* PbSrTi2O6 (No. 123): DFT (PBEsol) hole effective mass mh* harmonically averaged over directions 0.483 mₑ
* Ga7AlP2As6 (No. 146), under biaxial strain of +2.4% in the (0001) plane, other dimensions fixed: PET-OMat-S+D3(BJ) (machine-learned potential) elastic strain energy 11.94 meV per atom, average in-plane stress (σxx + σyy)/2 (tensile > 0) 3.672 GPa